Calculated properties

crystal & space group & system & theory & remark & result \\
\hline
willemite-II trisilicon tetranitride & - & -1% (001) biaxial strain & GFN1-xTB (tight binding) & - & energy relative to the unstrained cell 1.953 meV/atom; mean in-plane stress, positive in tension -3.002 GPa \\
scandium orthotantalate (ScTaO$_4$) & P2$_1$/c & -1.2% (001) biaxial strain & PET-OMat-S (machine-learned potential) & - & energy relative to the unstrained cell 3.241 meV/atom; mean in-plane stress, positive in tension -3.572 GPa \\
In$_5$Ga$_2$PAs$_6$ & R3m & -0.75% (0001) biaxial strain & SevenNet-0 (machine-learned potential) & - & energy relative to the unstrained cell 0.893 meV/atom; mean in-plane stress, positive in tension -0.706 GPa \\
SnGeSi & Cm & -0.8% biaxial strain in the (001) plane & MACE-MPA-0 (machine-learned potential) & - & energy relative to the unstrained cell 0.939 meV/atom; mean in-plane stress, positive in tension -0.732 GPa \\
Cd$_4$SSe$_2$Te & Cm & uniaxially strained by -3% along [010], zero transverse strain & Stillinger-Weber (force field) & - & energy relative to the unstrained cell 7.336 meV/atom; uniaxial stress, positive in tension -2.866 GPa \\
HfSnS4 & Imma & -2.25% biaxial strain in the (010) plane & PBE & - & energy relative to the unstrained cell 6.989 meV/atom; mean in-plane stress, positive in tension -2.071 GPa \\
Al$_5$GaN$_6$ & P31m & uniaxially strained by -1.5% along [0001] & LDA & - & energy relative to the unstrained cell 2.497 meV/atom; uniaxial stress, positive in tension -5.053 GPa \\
GaAlNP & P3m1 & -2% (0001) biaxial strain & PET-OMAD-S+D3(BJ) (machine-learned potential) & - & energy relative to the unstrained cell 8.589 meV/atom; mean in-plane stress, positive in tension -4.961 GPa \\
ordered Ga$_{0.5}$Al$_{1.5}$O$_3$ & R$\bar{3}$ & -2% (0001) biaxial strain & MACE-MPA-0+D3(BJ) (machine-learned potential) & - & energy relative to the unstrained cell 13.36 meV/atom; mean in-plane stress, positive in tension -11.72 GPa \\
CdHgZn$_3$S$_5$ & R3m & +0.8% (0001) biaxial strain & Stillinger-Weber (force field) & - & energy relative to the unstrained cell 1.280 meV/atom; mean in-plane stress, positive in tension 1.163 GPa \\
MoSe2 & - & sheet, -1.2% uniaxial strain in its plane, at right angles to a shortest lattice vector & GFN1-xTB (tight binding) & - & energy relative to the unstrained cell 1.113 meV/atom; uniaxial stress, positive in tension -0.924 N/m \\
ZrAl3-type Pd$_3$Tl & I4/mmm & +1.5% (110) biaxial strain & MS2 & - & energy relative to the unstrained cell 4.429 meV/atom; mean in-plane stress, positive in tension 2.987 GPa \\
TiVO$_4$ & P$\bar{4}$2$_1$m & -1.5% (100) biaxial strain & PBEsol & doubtful & energy relative to the unstrained cell 4.317 meV/atom \\
ordered Ge$_{0.25}$Si$_{0.75}$ & P2/m & -2.4% (100) biaxial strain & Tersoff (force field) & - & energy relative to the unstrained cell 15.82 meV/atom; mean in-plane stress, positive in tension -5.267 GPa \\
2H-gallium(III) arsenide & - & uniaxially strained by -1.5% along [11$\bar{2}$0] & bond-order (force field) & - & energy relative to the unstrained cell 1.743 meV/atom; uniaxial stress, positive in tension -1.633 GPa \\
Si$_7$C & P$\bar{4}$3m & uniaxially strained by +3% along [001], zero transverse strain & Tersoff (force field) & - & energy relative to the unstrained cell 8.248 meV/atom; uniaxial stress, positive in tension 5.141 GPa \\
WMoS4 & Pm & +2.25% biaxial strain in the (001) plane, other dimensions held & MACE-MPA-0+D3(BJ) (machine-learned potential) & - & energy relative to the unstrained cell 18.10 meV/atom; mean in-plane stress, positive in tension 6.845 GPa \\
RuCoIrPtSi$_8$ & Pmm2 & -1.2% (001) biaxial strain & PET-OMat-S (machine-learned potential) & - & energy relative to the unstrained cell 2.689 meV/atom; mean in-plane stress, positive in tension -2.352 GPa \\
carbon (C) & - & two-dimensional crystal, +2% in-plane uniaxial strain perpendicular to the shortest lattice vector & r2SCAN & doubtful: the k-mesh, or the interpolation on it, may be too coarse & energy relative to the unstrained cell 9.467 meV/atom; uniaxial stress, positive in tension 6.624 N/m \\
TiTa & Cmmm & +1% biaxial strain in the (010) plane & LDA & doubtful: it includes the strain energy of another functional's geometry & energy relative to the unstrained cell 11.40 meV/atom \\
SnGeSi6 & Amm2 & -1.6% uniaxial strain along [010] & PBE & - & energy relative to the unstrained cell 2.477 meV/atom; uniaxial stress, positive in tension -2.216 GPa \\
Th$_2$Sn$_3$Bi$_3$ & R$\bar{3}$m & uniaxially strained by +3% along [0001] & PET-OMat-S (machine-learned potential) & - & energy relative to the unstrained cell 5.636 meV/atom; uniaxial stress, positive in tension 2.046 GPa \\
ZnSiO3 & Ibam & -2.25% biaxial strain in the (001) plane, other dimensions held & PBE & - & energy relative to the unstrained cell 3.471 meV/atom; mean in-plane stress, positive in tension -1.002 GPa \\
MnWCoNi & Fmmm & +1.5% biaxial strain in the (001) plane, other dimensions held & LDA & doubtful & energy relative to the unstrained cell 11.18 meV/atom \\
Ga4AlPAs4 & R3m & +2% biaxial strain in the (0001) plane, other dimensions held & PBEsol & - & energy relative to the unstrained cell 9.192 meV/atom; mean in-plane stress, positive in tension 3.307 GPa \\
Ga$_2$InN$_3$ & P$\bar{3}$m1 & uniaxially strained by +2% along [11$\bar{2}$0], zero transverse strain & PET-OMat-S+D3(BJ) (machine-learned potential) & - & energy relative to the unstrained cell 4.770 meV/atom; uniaxial stress, positive in tension 6.862 GPa \\
RbCdSb & P4/nmm & +2.4% (001) biaxial strain & PBEsol & doubtful & energy relative to the unstrained cell 4.847 meV/atom \\
InGaSe2 & R3m & -1% biaxial strain in the (0001) plane & PET-MAD-S 1.6+D3(BJ) (machine-learned potential) & - & energy relative to the unstrained cell 1.538 meV/atom; mean in-plane stress, positive in tension -0.984 GPa \\
InAlO$_3$ & Imma & -1% (010) biaxial strain & CHGNet 0.3.0+D3(BJ) (machine-learned potential) & - & energy relative to the unstrained cell 2.425 meV/atom; mean in-plane stress, positive in tension -4.087 GPa \\
cinnabar-type cadmium(II) telluride & - & -1.5% (10$\bar{1}$0) biaxial strain & CHGNet 0.3.0 (machine-learned potential) & - & energy relative to the unstrained cell 1.417 meV/atom; mean in-plane stress, positive in tension -0.483 GPa \\
ordered Ge$_{0.5}$Si$_{2.5}$N$_4$ & Pm & +0.5% (010) biaxial strain & PBEsol & - & energy relative to the unstrained cell 0.815 meV/atom; mean in-plane stress, positive in tension 2.603 GPa \\
Ga$_3$PAs$_2$ & Pmm2 & +1% (100) biaxial strain & PET-OMat-S (machine-learned potential) & - & energy relative to the unstrained cell 1.996 meV/atom; mean in-plane stress, positive in tension 1.388 GPa \\